DFT results

At the r2SCAN-D4/SMD//B3LYP-D4 with no outer waters level, the aqueous conversion of [Zr(C3H4O3)(H2O)6]²⁺ (square antiprismatic, singlet, ligand bound by 1 alcohol O and 1 carboxyl O) to [Zr(C3H5O3)(OH)(H2O)4]²⁺ (pentagonal bipyramidal, singlet, ligand bound by 1 alcohol OH and 1 carboxyl O, protonated at coordinated alcohol O) (balanced by liquid water; ligand, in any protonation state: L-lactate) (remark: not checked against measurements) shows a Gibbs energy change under standard-state conditions at 25 °C of 3.3 kJ/mol.
According to PBEsol ΔSCF on r2SCAN+rVV10 geometries, an O atom (bonded to C, and to 2 Co of the surface) of intact adsorbed EtCOOH on Co(0001) (clean surface) (adsorbed at an areal density of 1.19/nm²) (remark: not checked against measurements) has a core-level O 1s binding-energy shift (relative to O bonded to C in gaseous EtCOOH, after adding the adsorbate-free surface's work function) of -0.28 eV.
At the rev-vdW-DF2 level, the band of the O-H stretch of hydrogen-bonded OH bonded to Hf and Si (one mode per cell) at the reacting site before the step O-HfBr3* + H → O-HfBr2* + HBr (earlier: HfBr4 binds at O-H and loses Br as HBr) on hydroxylated (101) face of α-cristobalite SiO2 with 4.9 OH nm⁻² present as single silanols (1.6 nm² surface cell) shows a mean bond distance of the stretching bonds of 0.991 Å.
At the RPBE//rev-vdW-DF2 level, the SiH2Cl2* → SiH2Cl* + Cl* step on Si-terminated t-WSi2(112) at a CH3 precoverage of 4.8 nm⁻² (supercell area of 1.24 nm²) (remark: not checked against measurements; the surface itself rearranges; the layer rearranges into a higher form than its reference, and a lower one may exist) shows a ΔE of reaction with adsorbates at infinite separation of 1.57 eV.
At the optB88-vdW//rev-vdW-DF2 level, BH3 on O-precovered Mo(110) (10.7 O/nm²) (supercell area of 1.12 nm²) (remark: the same calculation in rev-vdW-DF2 missed its lab check on clean surfaces; the layer rearranges into a higher form than its reference, and a lower one may exist; the layer has a lower arrangement that the search missed) shows an adsorption energy relative to that on the clean surface (positive = destabilized) of 0.82 eV.
According to ωB97X-D3(BJ), the gas-phase reaction Si(CH3)3(OCH3) + SiCl(OSiH3)3 → SiCl(CH3)3 + Si(OCH3)(OSiH3)3 (second reactant: a molecular model of a chloride; surface modeled: silica) has a S(TS) − S(separated reactants) at 298 K and 1 bar on the singlet spin surface of -218.3 J/(mol K) and a zero-point energy correction to the activation enthalpy from separated reactants (singlet pathway) of 8.5 kJ/mol.
At the r2SCAN+rVV10 level, tetragonal (P42/nmc) ZrO2 with La on 6.25% of the cation sites and Cl on 3.12% of the anion sites (stress-free, one quasi-random Zr30La2O62Cl2 cell) (remark: this method missed its lab check; the tetragonal cell is distorted, and is tetragonal only on average) shows an energy difference from the polar Pca2_1 phase, E − E(Pca2_1) of 18.3 meV per formula unit.
According to r2SCAN ΔSCF on r2SCAN+rVV10 geometries, an N atom (bonded to C and W) of intact adsorbed W(NtBu)2(NMe2)2 on bare Ir(111) (coverage 0.63 per nm²) (remark: not checked against measurements) has an initial-state part of the N 1s shift (relative to N bonded to C and W in gaseous W(NtBu)2(NMe2)2, after adding the adsorbate-free surface's work function) of 2.12 eV.
At the r²SCAN level, an V atom occupying an Hf site in amorphous Hf41Si11N48 (mean across local environments, one per site) (remark: not checked against measurements; a learned potential made the glass; some hops differ from the host atom's; sites were chosen for an easy hop of the host's atom) shows an impurity–vacancy binding energy with a neighboring V_Hf (positive values mean attraction) of -0.42 eV and an activation energy offset from hafnium self-diffusion by vacancy hopping (migration energy difference minus vacancy binding energy) of -0.36 eV.
At the DD-r2SCAN level, substitutional C on the O site in hexagonal La2O3 in P-3m1, trigonal (overall spin moment 2 μB when the defect charge is 0, 1 μB when it is -1) shows a mass-weighted structural difference ΔQ = (Σ m_i ΔR_i²)^½ between charge states 0 and -1 of 2.45 amu^½ Å and a max. atomic displacement, 0/-1 of 0.08 Å.
At the PBEsol ΔSCF on r2SCAN geometries level, the As–As complex (As_Te–As_Te) in cadmium telluride CdTe (charge +2, atom: As with 1 As at 2.45 Å and 3 Cd at 2.58 to 2.68 Å, part of the defect) (remark: such values missed their lab check) shows an As 3d core-level binding energy shift relative to substitutional As on the Te site in charge state -1 of 1.41 eV.
According to r²SCAN, an O atom (bonded to 1 In, 1 Ga and 2 Zn; 3.32 Å from the defect) at interstitial H (charge +1; as a hydroxyl; nearest metals In at 2.6 Å, Zn at 2.7 Å, In at 2.7 Å, Ga at 2.7 Å and In at 3.0 Å) in non-crystalline In–Ga–Zn oxide with [In]:[Ga]:[Zn] = 2:1:2 (remark: such values missed their lab check; a learned potential made the glass; the sign means little, as η is near 1) has a ¹⁷O QCC (C_Q) of 3.74 MHz and a η (EFG) of 1.
At the DD-PBE0 on HSE06 geometries level, the F–N complex (F_O–N_O) in bixbyite Y2O3 (spin-1/2 center with charge -1 and roughly C1 symmetry) (remark: this charge is never the stable one) shows a total spin population on the F atoms of 0.10 electrons, a total spin population on the N atoms of 0.00 electrons, a total spin population on the O atoms of 0.34 electrons and a total spin population on the Y atoms of 0.56 electrons.
According to r2SCAN+rVV10, antipolar o-HfO2 (Pbca) with 6.25% Ba cation substitution compensated by 3.12% vacancies on the O sublattice (film constrained in plane to the (111) net of the polar phase, biaxially strained by +2%, own lowest-energy orientation, alloy modeled by one Hf30Ba2O62 SQS) (remark: not checked against measurements) has a ΔE relative to the polar Pca2_1 film of -14.4 meV per formula unit.
According to GGA-PBEsol, tungsten atoms randomly occupying titanium lattice sites in titanium nitride TiN in Fm-3m, cubic (24% of Ti sites, equivalent to 12.0 per 100 total lattice sites) has a theoretical density of 8.27 g cm⁻³ and a ΔV/V_0 vs. the defect-free crystal with equal site count (uncertainty ≥ 0.5 percentage points) of 1.7 %.
At the PBEsol on HSE06 geometries level, Ag on Zn's site next to Mg on Zn's site in wurtzite ZnO in P63mc (charge 0, spin 1/2, about C1 symmetry, nucleus: O with 1 Mg at 1.92 Å, 2 Zn at 1.97 to 1.99 Å and 1 Ag at 2.09 Å, 2.09 Å from the atom with the most spin) shows an isotropic hyperfine parameter a for ¹⁷O of -9.06 MHz, a ¹⁷O anisotropic hfi parameter (A∥ − a)/2 of -19.9 MHz, an e²qQ/h for ¹⁷O of -2.36 MHz and a spin-up minus spin-down electron count in the atom's Voronoi cell of 0.125 electrons.
At the r2SCAN+rVV10 on rescaled rev-vdW-DF2 geometries level, silicon in-diffusion at Rh(111) (θ = 1.8 Si atoms nm⁻², penetration from the preferred surface site to the preferred site 2.15–4.3 Å deep) (remark: not checked against measurements; the slab may have a lower magnetic state; the saddle leads to a state with a displaced host atom) shows an overall barrier height excluding zero-point energy of 3.21 eV.
According to r2SCAN+rVV10//rev-vdW-DF2, solid La(C2H12B2N)3(thf) (C2H12B2N has SMILES [BH3-][N+]([BH3-])(C)C) (molecular crystal, space group Pca21, 8 formula units per primitive cell, hypothetical packing copied from the Nd analogue, an ordered model of a disordered crystal) (remark: the same calculation in rev-vdW-DF2 missed its lab check on differences between like compounds) has a sublimation energy excluding zero-point and thermal contributions of 135.5 kJ/mol and a sublimation enthalpy at 298 K, estimated as the static lattice energy magnitude minus 2RT of 130.5 kJ/mol.
At the HSE06//r2SCAN+rVV10 level, initially bare rutile GeO2(110), after replacing 5.6 O per nm² by S (1.07 nm² cell) (remark: a rebuilt layer, which a real surface needn't reach; sensitive to the slab's thickness) shows a valence band maximum of the slab's upper half relative to vacuum of -7.51 eV and a LUMO level of the upper half of the slab relative to vacuum of -4.71 eV.
According to HSE06 on r2SCAN geometries, O substituting for As at the As core of a 30° Shockley partial in aluminum arsenide AlAs in F-43m, cubic (Burgers vector 1/6⟨112⟩, line along ⟨110⟩, glide plane (111), core structure: glide set, with its core atoms paired along the line, one defect per 16.1 Å of line) (remark: not checked against measurements) has a most stable charge state at the dislocation core with the Fermi level at mid-gap of -1 e, an equilibrium charge state q in the bulk for E_F = E_VBM + E_g/2 of 1 e, a Fermi level above the bulk VBM at which the defect in the bulk changes between charge states +1 and 0 of 1.41 eV and a Fermi level above the bulk VBM at which the defect in the bulk changes between charge states 0 and -1 of 1.45 eV.
At the HISS level, F on O's site in amorphous Ga-Zn oxide (Ga:Zn = 1:1) (at an O site originally bonded to Ga at 1.79 Å, Zn at 1.90 Å, Zn at 1.95 Å) (remark: a learned potential made the glass; not checked against measurements; one site in one model) shows a Fermi level, counted upwards from the conduction band minimum, at which the ion takes two electrons and parts into a neutral O vacancy and a distant ion (charge +1) of -0.44 eV.
At the r2SCAN+rVV10 level, a gain peak (mostly the antisymmetric C-H stretch of CH3 bonded to Si) in the infrared difference spectrum (after less before, reacting groups only, field normal to the surface, 20 cm-1 line width) of the step SiH3CH3(g) → SiH2CH3* + H* (at the two atoms of one dimer (bare Ge and bare Ge)) on clean Ge(001)-(2×1) surface (2.6 nm² surface cell) (remark: the product may have lower forms) shows a harmonic frequency ω of 3094 cm-1.
According to r²SCAN, Cl in an interstitial position in Al8SbAs7 in F-43m, cubic (chemically ordered alloy) has a Q_Bader(Cl), q = +1 of -0.74 e and a Q_Bader(Cl), q = -1 of -1.04 e.
According to r2SCAN+rVV10 on rev-vdW-DF2 geometries, an ordered monolayer of the phosphonic acid C8H19O3P (R-PO(OH)2 → RPO3H* + ½ H2, R = octyl) on bare WC(0001), ending in W (surface density 3.9 molecules per nm², 2 in each cell) (remark: this kind of calculation missed its lab check; such changes were mostly too negative) has an overlayer-induced change in work function ΔW of -2.85 eV.
According to ωB97M-V/SMD//B3LYP-D4, germanium–germanium bond cleavage of GeH(GeH3)(OH)–GeH3 by HF with H3O⁺ in water, modelling germanium (3 more waters included explicitly, 1 mol dm⁻³ etchant with its components already associated, proceeds associatively) (remark: this method missed its lab check; ωB97M-V's barriers for Ge and SiGe are far above those from measured etch rates) has an effective activation Gibbs energy at 25 °C (maximum rise above the lowest preceding minimum, reactants included) of 139.3 kJ/mol and a log10 of the reaction rate per bond in 1/s from the Eyring equation at 25 °C with the preassociated etchant complex at 1 M of -11.6.
According to GGA-PBEsol, layered hexagonal (held flat) AlN with Sr on 8.33% of the cation sites and Si on 8.33% of the cation sites (stress-free, one quasi-random Al40Sr4Si4N48 cell) (remark: not checked against measurements) has an a-axis lattice constant of 3.374 Å and a c lattice parameter of 4.246 Å.
At the ωB97M-V/SMD//B3LYP-D4 level, H2O2-mediated Sc–O bond scission in the Sc2O3 model cluster Sc(OH)2(H2O)-OSc(OH)2(H2O) in water without cleavage of the etchant's O–O bond (3 extra explicit H2O, [etchant] = 1 M, incoming ligand coordinates to the metal first) (remark: this method missed its lab check; the metal has fewer neighbors than in many solids, so may react far more easily than its film; the metal may hold too few waters; ωB97M-V's barriers on metals are below measured ones; forms with a further bridge, which can be much lower, were left out) shows a Gibbs free energy barrier at 25 °C (largest rise from the reactants or any preceding minimum, including off-path minima) of 49.5 kJ/mol and a base-10 logarithm of the per-bond Eyring rate in s⁻¹ at 25 °C and an etchant concentration of 1 mol L⁻¹ of 4.1.
At the harmonic transition-state theory on rev-vdW-DF2 level, CH3CH(CH3)NH2* → CH3CH(CH3)NH* + H* on θ-CuAl2(101) (Al/Cu-terminated) (remark: this method missed its lab check on barriers) shows a lg(k_fwd/s⁻¹) at 200 °C of 4.4, a lg(k_fwd/s⁻¹) at 300 °C of 5.9, a lg(k_fwd/s⁻¹) at 400 °C of 7.0, a log10 of the backward rate constant in site⁻¹ s⁻¹ at 300 °C and unit coverages of 2.7 and a log10 of the reactive sticking coefficient at 300 °C of -1.3.
According to HSE06 ΔSCF on r2SCAN geometries, an In atom (with a share of the trapped electrons; neighbours O at 2.07, 2.10 and 2.19 Å; nearest metal In at 2.92 Å; 1.41 Å from the defect) at an O vacancy (charge 0; the missing O was bonded to 4 In; nearest metals In at 1.4 Å, In at 2.0 Å, In at 2.4 Å, In at 2.5 Å and Zn at 3.3 Å) in indium zinc oxide (amorphous, 1 In per 1 Zn) (remark: not checked against measurements; a learned potential made the glass) has an indium 3d core-level binding energy minus its mean value in the film without defects of 0.02 eV.
At the r2SCAN+rVV10 level, wurtzite GaN with Mg on 8.33% of the cation sites and Zr on 8.33% of the cation sites ((0001) film at 0% biaxial strain, one quasi-random Ga40Mg4Zr4N48 cell, uniform polarization reversal through the layered hexagonal structure) (remark: not checked against measurements) shows a ferroelectric switching barrier of 434.2 meV per formula unit, a ΔE(reversed − initial), same dopant site occupancy of 3.0 meV per formula unit and a P_s = ΔP/2 along the c axis of 126.0 μC/cm2.
According to ωB97M-V//ωB97X-D3(BJ), an intermediate of the gas-phase silylation Pt(CH3)2(cod) + SiH2Cl2 → Pt(SiHCl2)(CH3)(cod) + CH4 (singlet, whose only reacting bonds are the old Pt-C and the new Pt-Si; cod: 1,5-cyclooctadiene) (remark: not checked against measurements) has an enthalpy relative to the separated reactants at 298 K of -26.4 kJ/mol.
According to r2SCAN+rVV10, a single Mn adatom on Pt(111) under 1.5% of biaxial compression (remark: this method missed its lab check on metal adatoms; the program warned about an electronic state) has an adatom binding energy relative to the free atom (negative = bound) of -4.221 eV.